Computed values

| Crystal | System | Theory | Remark | Result |
|---|---|---|---|---|
| bare W(100) slab | one impact of a neutral 15 eV He atom, incident along the normal, on a line that passes 1.87 Å from W at the top and 1.94 Å from W at the top, slab at 0 K, at the moment of the greatest force on the projectile | RPBE on r²SCAN geometries | not checked against measurements; one trajectory, not a mean | potential energy (relative to the slab at rest and the projectile far away) 14.68 eV |
| the gas-phase dissociative ionization e⁻ + AlCl2(NH3) → AlCl(NH3) + Cl⁺ + 2 e⁻ | - | ωB97M-V//ωB97X-D3(BJ) | not checked against measurements | thermochemical threshold energy at 0 K 16.53 eV |
| free-standing (0001) film of 6 cation layers cut from layered hexagonal (P63/mmc) AlN | indexed on a 3.3 × 3.3 × 4.1 Å cell, bare | HSE06 on r²SCAN+rVV10 geometries | this method missed its lab check; the k-mesh can miss a band edge | ionisation energy (from the bulk band edge, mean of both faces) 5.46 eV |
| H₂S adsorbed on hydroxylated hexagonal La₂O₃(0001) with 10.0 OH per nm² | coverage 0.83 per nm², reacted: split into SH (on La) and H (on O), 1 S-H bond opened | HSE06-D3//r²SCAN+rVV10 | not checked against measurements; one of several forms of this termination; the surface is metastable, as it has a lower form; other products may be lower | reactive adsorption energy from the gas (negative if exothermic) -1.47 eV |
| reaction Ni(Me-amd)* + H* → Ni* + HMe-amd* on Al/Ni-terminated NiAl(110) | HMe-amd: N,N'-dimethylacetamidine, Me-amd: N,N'-dimethylacetamidinate | RPBE//rev-vdW-DF2 | the saddle is only one stage's, and another may be higher; DFT didn't follow the whole path | activation barrier from the separately adsorbed reactants 1.25 eV |
| Si-O scission by HF(aq) + H₃O⁺(aq) in Si(OH)₃-OHf(OH)₃ (Hf silicate cluster) | 3 further explicit waters, etchant at 1 mol/L, its parts already together, an alternative to the lowest path found, associative path | r²SCAN-D4/SMD//B3LYP-D4 | this method missed its lab check; the metal has fewer neighbors than in many solids, so may react far more easily than its film; the metal may hold too few waters; forms with a further bridge, which can be much lower, were left out | Gibbs energy barrier at 25 °C (largest rise from the reactants or any minimum reached first) 72.0 kJ/mol |
| amorphous oxide with a metal composition of In:Ga:Zn = 2:1:1 | O atom (bonded to 3 In and 1 Zn; 2.71 Å from the defect) at interstitial H (charge -1; as H on metal; nearest metals Zn at 1.7 Å, Zn at 1.8 Å, In at 2.1 Å, In at 3.1 Å and In at 3.3 Å) | LAK on r²SCAN geometries | such values missed their lab check; a learned potential made the glass; usually not the lowest form at this charge | quadrupole coupling C_Q of ¹⁷O -2.86 MHz |
| amorphous HfO2 with 6.7 OH per nm² | reaction O-H* + Ru(PhEt)(Et-chd) → O-Ru(Et-chd)(PhEt·H)* (Ru(PhEt)(Et-chd) = (1-ethyl-1,4-cyclohexadiene)(ethylbenzene)ruthenium), 1.19 nm² cell | optB88-vdW//r²SCAN+rVV10 | not checked against measurements; one patch of a glass that a learned potential made | reaction energy (from the separated reactants to the adsorbed products, with the surface annealed) -0.67 eV |
| glassy SiO₂ | reaction Si-O + HBr → Si-Br + H-O of one molecule with one Si-O bond, at one 1.62 Å bond picked for a low product, with the attacked Si bonded to 4 O, and the leaving O to 2 Si at an angle of 143° to the bond | transition-state theory on r²SCAN+rVV10 | not checked against measurements; a learned potential made the glass; no tunnelling or back reaction | log10 of the prefactor in s⁻¹ (including the zero-point term, 900 °C) 11.5 |
| NH₂O⁻-mediated Si–O bond scission in the SiO₂ model cluster Si(OSiH₃)₂(OH)-OSiH₃ in water | 3 further explicit waters, etchant at 1 mol/L, associative path | PBE0-D3(BJ)/SMD//B3LYP-D4 | this method missed its lab check | Gibbs energy of the reactant complex relative to the separated reactants (25 °C) -26.3 kJ/mol; Gibbs energy of the first transition state relative to the separated reactants (Si-O forms and 2 H transfers, 25 °C) 36.4 kJ/mol; Gibbs energy of the first intermediate relative to the separated reactants (adduct, 25 °C) -1.5 kJ/mol; Gibbs energy of the second transition state relative to the separated reactants (Si-O forms, 25 °C) 49.6 kJ/mol; Gibbs energy of the second intermediate relative to the separated reactants (adduct, 25 °C) 37.3 kJ/mol; Gibbs energy of the third transition state relative to the separated reactants (Si-O breaks and H transfer, 25 °C) 38.6 kJ/mol |
| single Ru atom adsorbed on clean GaAs(110) | - | transition-state theory on rev-vdW-DF2 with r²SCAN+rVV10's prefactor | the same calculation in r2SCAN+rVV10 missed its lab check on barriers; it lies within the top layers, so is no ordinary adatom; assumes that the spin changes freely along the path; functionals disagree on its spin | rate per path of hopping in the easiest direction (25 °C) 4.1e-05 s⁻¹; rate per path of hopping in the easiest direction (100 °C) 0.096 s⁻¹; rate per path of hopping in the easiest direction (250 °C) 660 s⁻¹; rate per path of hopping in the easiest direction (400 °C) 88000 s⁻¹ |
| the aqueous equilibrium [Co(C3H2O4)(H2O)4] + C3H2O4²⁻ ⇌ [Co(C3H2O4)2(H2O)2]²⁻ + 2 H2O | ligand, in any protonation state: malonate | ωB97M-V/C-PCM//B3LYP-D4 with no outer waters | the same calculation in ωB97M-V/SMD missed its lab check | log10 of the binding constant at 25 °C 14.7 |
| tetragonal (P4mm) PbTiO₃(001) sandwiched between RuO₂-terminated SrRuO₃(001) electrodes under short-circuit conditions | 17 cation planes thick, ending in PbO, cubic perovskite SrRuO3 strained to fit the film, abrupt single-domain model, with Sr in place of all the outermost cations at its top interface, polarized toward the top interface, at the interface that the polarization points toward | r²SCAN+rVV10 | not checked against measurements | distance from the film's outermost cations to the electrode's first plane 1.78 Å; buckling of the electrode's first plane 0.09 Å; Bader charge of the nearer half of the electrode -2.77 e/nm²; mean Bader charge of the film's outermost O -1.20 e; greatest height of the film's O beyond its outermost cations -0.23 Å |
| O* on Cu(111) | 2.0 O atoms/nm², most stable site | RPBE on rescaled rev-vdW-DF2 geometries | the same calculation in rev-vdW-DF2 missed its lab check on pure metals | adsorption energy (O taken from gaseous H2O minus H2, negative if exothermic) 0.98 eV |
| dissociation of an isolated InBrI molecule into InI and Br⁻ upon capture of a free electron | - | PBE0-D3(BJ)//ωB97X-D3(BJ) | not checked against measurements | thermochemical threshold energy at 0 K -1.62 eV |
| Ca–Ba pair (neutral atoms, isolated) | lowest electronic state found, head-on collision, by centre-of-mass energy | scalar-relativistic LDA | not checked against measurements | distance of closest approach (at 1 eV) 2.535 Å; distance of closest approach (at 3 eV) 2.184 Å; distance of closest approach (at 10 eV) 1.835 Å; distance of closest approach (at 30 eV) 1.510 Å; distance of closest approach (at 100 eV) 1.160 Å; distance of closest approach (at 300 eV) 0.872 Å |